According to binary-encounter-Bethe (BEB) theory on G0W0 levels//ωB97X-D3(BJ), gaseous HfEt(NMe2)2 (name: bis(dimethylamido)(ethyl)hafnium) (remark: not checked against measurements) has a total electron-impact ionization cross section at 8 eV of 0.668 Å², a total electron-impact ionization cross section at 10 eV of 1.95 Å², a total electron-impact ionization cross section at 12 eV of 3.51 Å², a total electron-impact ionization cross section at 15 eV of 6.71 Å², a total electron-impact ionization cross section at 20 eV of 13.2 Å² and a total electron-impact ionization cross section at 30 eV of 22.2 Å².

At the binary-encounter-Bethe (BEB) theory on G0W0 levels//ωB97X-D3(BJ) level, gaseous TaEtCl3 (name: trichloro(ethyl)tantalum) (remark: not checked against measurements) shows a total electron-impact ionization cross section at 8 eV of 0.113 Å², a total electron-impact ionization cross section at 10 eV of 0.366 Å², a total electron-impact ionization cross section at 12 eV of 0.784 Å², a total electron-impact ionization cross section at 15 eV of 3.37 Å², a total electron-impact ionization cross section at 20 eV of 8.64 Å² and a total electron-impact ionization cross section at 30 eV of 15.5 Å².

At the binary-encounter-Bethe (BEB) theory on G0W0 levels//ωB97X-D3(BJ) level, gaseous In(C5Me5) (name: (pentamethylcyclopentadienyl)indium) (remark: not checked against measurements) shows a total electron-impact ionization cross section at 8 eV of 0.234 Å², a total electron-impact ionization cross section at 10 eV of 1.68 Å², a total electron-impact ionization cross section at 12 eV of 3.19 Å², a total electron-impact ionization cross section at 15 eV of 6.56 Å², a total electron-impact ionization cross section at 20 eV of 13.6 Å² and a total electron-impact ionization cross section at 30 eV of 23.3 Å².

According to binary-encounter-Bethe (BEB) theory on Hartree-Fock orbitals with an ωB97M-V threshold, gaseous VH(vinyl)3 (name: hydridotrivinylvanadium) (remark: not checked against measurements) has a total electron-impact ionization cross section at 8 eV of 0.0542 Å², a total electron-impact ionization cross section at 10 eV of 0.226 Å², a total electron-impact ionization cross section at 12 eV of 1.17 Å², a total electron-impact ionization cross section at 15 eV of 3.44 Å², a total electron-impact ionization cross section at 20 eV of 7.26 Å² and a total electron-impact ionization cross section at 30 eV of 13.0 Å².

At the binary-encounter-Bethe (BEB) theory on G0W0 levels//ωB97X-D3(BJ) level, gaseous Ta(OEt)3 (name: triethoxotantalum) (remark: not checked against measurements) shows a total electron-impact ionization cross section at 8 eV of 1.52 Å², a total electron-impact ionization cross section at 10 eV of 2.51 Å², a total electron-impact ionization cross section at 12 eV of 3.75 Å², a total electron-impact ionization cross section at 15 eV of 6.55 Å², a total electron-impact ionization cross section at 20 eV of 12.6 Å² and a total electron-impact ionization cross section at 30 eV of 21.3 Å².

At the binary-encounter-Bethe (BEB) theory on G0W0 levels//ωB97X-D3(BJ) level, gaseous Mo(allyl)(CO)2 (name: (allyl)dicarbonylmolybdenum) (remark: not checked against measurements; a ground state's spin is unsure) shows a total electron-impact ionization cross section at 8 eV of 0.249 Å², a total electron-impact ionization cross section at 10 eV of 1.37 Å², a total electron-impact ionization cross section at 12 eV of 2.66 Å², a total electron-impact ionization cross section at 15 eV of 4.77 Å², a total electron-impact ionization cross section at 20 eV of 9.20 Å² and a total electron-impact ionization cross section at 30 eV of 15.4 Å².

According to binary-encounter-Bethe (BEB) theory on G0W0 levels//ωB97X-D3(BJ), gaseous Hf(SH)2 (name: bis(sulfanyl)hafnium) (remark: not checked against measurements) has a total electron-impact ionization cross section at 8 eV of 0.235 Å², a total electron-impact ionization cross section at 10 eV of 0.985 Å², a total electron-impact ionization cross section at 12 eV of 2.41 Å², a total electron-impact ionization cross section at 15 eV of 4.93 Å², a total electron-impact ionization cross section at 20 eV of 8.41 Å² and a total electron-impact ionization cross section at 30 eV of 12.3 Å².

According to binary-encounter-Bethe (BEB) theory on G0W0 levels//ωB97X-D3(BJ), gaseous MoO(acac) (name: (acetylacetonato)oxomolybdenum) (remark: not checked against measurements; a ground state's spin is unsure) has a total electron-impact ionization cross section at 8 eV of 0.472 Å², a total electron-impact ionization cross section at 10 eV of 1.28 Å², a total electron-impact ionization cross section at 12 eV of 2.33 Å², a total electron-impact ionization cross section at 15 eV of 4.57 Å², a total electron-impact ionization cross section at 20 eV of 9.33 Å² and a total electron-impact ionization cross section at 30 eV of 16.2 Å².

According to binary-encounter-Bethe (BEB) theory on G0W0 levels//ωB97X-D3(BJ), gaseous Cu(dmae)2 (name: bis(2-dimethylaminoethoxo)copper) (remark: not checked against measurements) has a total electron-impact ionization cross section at 8 eV of 0.0258 Å², a total electron-impact ionization cross section at 10 eV of 0.655 Å², a total electron-impact ionization cross section at 12 eV of 1.93 Å², a total electron-impact ionization cross section at 15 eV of 4.94 Å², a total electron-impact ionization cross section at 20 eV of 11.8 Å² and a total electron-impact ionization cross section at 30 eV of 22.5 Å².

At the binary-encounter-Bethe (BEB) theory on G0W0 levels//ωB97X-D3(BJ) level, gaseous Ni(OH)(Me-amd) (name: (N,N'-dimethylacetamidinato)(hydroxo)nickel) (remark: not checked against measurements) shows a total electron-impact ionization cross section at 8 eV of 0.00335 Å², a total electron-impact ionization cross section at 10 eV of 0.346 Å², a total electron-impact ionization cross section at 12 eV of 1.14 Å², a total electron-impact ionization cross section at 15 eV of 2.87 Å², a total electron-impact ionization cross section at 20 eV of 6.90 Å² and a total electron-impact ionization cross section at 30 eV of 13.0 Å².

At the binary-encounter-Bethe (BEB) theory on G0W0 levels//ωB97X-D3(BJ) level, gaseous Sn(iPr)(NMe2)2 (name: bis(dimethylamido)(isopropyl)tin) (remark: not checked against measurements) shows a total electron-impact ionization cross section at 8 eV of 0.230 Å², a total electron-impact ionization cross section at 10 eV of 1.26 Å², a total electron-impact ionization cross section at 12 eV of 2.65 Å², a total electron-impact ionization cross section at 15 eV of 5.89 Å², a total electron-impact ionization cross section at 20 eV of 13.0 Å² and a total electron-impact ionization cross section at 30 eV of 23.0 Å².

At the binary-encounter-Bethe (BEB) theory on G0W0 levels//ωB97X-D3(BJ) level, gaseous HfF2(NH2) (name: amidodifluorohafnium) (remark: not checked against measurements) shows a total electron-impact ionization cross section at 8 eV of 0.124 Å², a total electron-impact ionization cross section at 10 eV of 0.469 Å², a total electron-impact ionization cross section at 12 eV of 0.916 Å², a total electron-impact ionization cross section at 15 eV of 1.64 Å², a total electron-impact ionization cross section at 20 eV of 3.56 Å² and a total electron-impact ionization cross section at 30 eV of 6.25 Å².

According to binary-encounter-Bethe (BEB) theory on G0W0 levels//ωB97X-D3(BJ), gaseous HfCl(OEt) (name: chloro(ethoxo)hafnium) (remark: not checked against measurements; the spin-orbit correction may lower a closed shell slightly too much) has a total electron-impact ionization cross section at 8 eV of 0.371 Å², a total electron-impact ionization cross section at 10 eV of 1.20 Å², a total electron-impact ionization cross section at 12 eV of 2.02 Å², a total electron-impact ionization cross section at 15 eV of 4.16 Å², a total electron-impact ionization cross section at 20 eV of 7.76 Å² and a total electron-impact ionization cross section at 30 eV of 12.4 Å².

At the binary-encounter-Bethe (BEB) theory on Hartree-Fock orbitals with an ωB97M-V threshold level, gaseous Cr(CO)5(PH3) (name: pentacarbonyl(phosphine)chromium) (remark: not checked against measurements; its ionization threshold is unsure) shows a total electron-impact ionization cross section at 8 eV of 0.0521 Å², a total electron-impact ionization cross section at 10 eV of 0.585 Å², a total electron-impact ionization cross section at 12 eV of 1.18 Å², a total electron-impact ionization cross section at 15 eV of 2.17 Å², a total electron-impact ionization cross section at 20 eV of 5.15 Å² and a total electron-impact ionization cross section at 30 eV of 11.6 Å².

At the binary-encounter-Bethe (BEB) theory on G0W0 levels//ωB97X-D3(BJ) level, gaseous Hf(MeCp)2Me (name: methylbis(methylcyclopentadienyl)hafnium) (remark: not checked against measurements) shows a total electron-impact ionization cross section at 8 eV of 0.824 Å², a total electron-impact ionization cross section at 10 eV of 2.50 Å², a total electron-impact ionization cross section at 12 eV of 4.72 Å², a total electron-impact ionization cross section at 15 eV of 9.35 Å², a total electron-impact ionization cross section at 20 eV of 17.9 Å² and a total electron-impact ionization cross section at 30 eV of 29.8 Å².

At the binary-encounter-Bethe (BEB) theory on G0W0 levels//ωB97X-D3(BJ) level, gaseous P(NMe2)2 (name: bis(dimethylamido)phosphorus) (remark: not checked against measurements) shows a total electron-impact ionization cross section at 8 eV of 0.353 Å², a total electron-impact ionization cross section at 10 eV of 1.06 Å², a total electron-impact ionization cross section at 12 eV of 2.08 Å², a total electron-impact ionization cross section at 15 eV of 4.11 Å², a total electron-impact ionization cross section at 20 eV of 8.71 Å² and a total electron-impact ionization cross section at 30 eV of 15.3 Å².

According to binary-encounter-Bethe (BEB) theory on G0W0 levels//ωB97X-D3(BJ), gaseous TaBr4 (name: tantalum tetrabromide) (remark: not checked against measurements) has a total electron-impact ionization cross section at 8 eV of 0.102 Å², a total electron-impact ionization cross section at 10 eV of 0.362 Å², a total electron-impact ionization cross section at 12 eV of 1.11 Å², a total electron-impact ionization cross section at 15 eV of 5.02 Å², a total electron-impact ionization cross section at 20 eV of 10.8 Å² and a total electron-impact ionization cross section at 30 eV of 17.3 Å².

At the binary-encounter-Bethe (BEB) theory on G0W0 levels//ωB97X-D3(BJ) level, gaseous MnCp(C2H4)(CO)2 (name: dicarbonyl(cyclopentadienyl)(ethylene)manganese) (remark: not checked against measurements) shows a total electron-impact ionization cross section at 8 eV of 0.0917 Å², a total electron-impact ionization cross section at 10 eV of 0.779 Å², a total electron-impact ionization cross section at 12 eV of 1.95 Å², a total electron-impact ionization cross section at 15 eV of 4.21 Å², a total electron-impact ionization cross section at 20 eV of 9.70 Å² and a total electron-impact ionization cross section at 30 eV of 18.3 Å².

At the binary-encounter-Bethe (BEB) theory on Hartree-Fock orbitals with an ωB97M-V threshold level, gaseous MoCp2Br (name: bromobis(cyclopentadienyl)molybdenum) (remark: not checked against measurements; its ionization threshold is unsure) shows a total electron-impact ionization cross section at 8 eV of 0.289 Å², a total electron-impact ionization cross section at 10 eV of 1.21 Å² and a total electron-impact ionization cross section at 12 eV of 3.40 Å².

According to binary-encounter-Bethe (BEB) theory on G0W0 levels//ωB97X-D3(BJ), gaseous AlMe(NH2) (name: amido(methyl)aluminium) (remark: not checked against measurements) has a total electron-impact ionization cross section at 8 eV of 0.0808 Å², a total electron-impact ionization cross section at 10 eV of 0.484 Å², a total electron-impact ionization cross section at 12 eV of 1.17 Å², a total electron-impact ionization cross section at 15 eV of 2.39 Å², a total electron-impact ionization cross section at 20 eV of 4.67 Å² and a total electron-impact ionization cross section at 30 eV of 7.54 Å².

At the binary-encounter-Bethe (BEB) theory on G0W0 levels//ωB97X-D3(BJ) level, gaseous Ru(NH3) (name: ammineruthenium) (remark: not checked against measurements; a ground state's spin is unsure) shows a total electron-impact ionization cross section at 8 eV of 1.65 Å², a total electron-impact ionization cross section at 10 eV of 3.04 Å², a total electron-impact ionization cross section at 12 eV of 4.41 Å², a total electron-impact ionization cross section at 15 eV of 6.10 Å², a total electron-impact ionization cross section at 20 eV of 8.19 Å² and a total electron-impact ionization cross section at 30 eV of 10.6 Å².

According to binary-encounter-Bethe (BEB) theory on G0W0 levels//ωB97X-D3(BJ), gaseous In(allyl) (name: (allyl)indium) (remark: not checked against measurements; a structure keeps a stray imaginary mode) has a total electron-impact ionization cross section at 8 eV of 0.142 Å², a total electron-impact ionization cross section at 10 eV of 0.977 Å², a total electron-impact ionization cross section at 12 eV of 1.92 Å², a total electron-impact ionization cross section at 15 eV of 3.59 Å², a total electron-impact ionization cross section at 20 eV of 6.36 Å² and a total electron-impact ionization cross section at 30 eV of 10.1 Å².

At the binary-encounter-Bethe (BEB) theory on G0W0 levels//ωB97X-D3(BJ) level, gaseous Bi(OH)2 (name: dihydroxobismuth) (remark: not checked against measurements) shows a total electron-impact ionization cross section at 8 eV of 0.0169 Å², a total electron-impact ionization cross section at 10 eV of 0.334 Å², a total electron-impact ionization cross section at 12 eV of 0.761 Å², a total electron-impact ionization cross section at 15 eV of 1.92 Å², a total electron-impact ionization cross section at 20 eV of 3.80 Å² and a total electron-impact ionization cross section at 30 eV of 6.36 Å².

At the binary-encounter-Bethe (BEB) theory on G0W0 levels//ωB97X-D3(BJ) level, gaseous AlMe2(OH2) (name: aquadimethylaluminium) (remark: not checked against measurements) shows a total electron-impact ionization cross section at 8 eV of 0.517 Å², a total electron-impact ionization cross section at 10 eV of 1.13 Å², a total electron-impact ionization cross section at 12 eV of 1.92 Å², a total electron-impact ionization cross section at 15 eV of 3.60 Å², a total electron-impact ionization cross section at 20 eV of 6.55 Å² and a total electron-impact ionization cross section at 30 eV of 10.4 Å².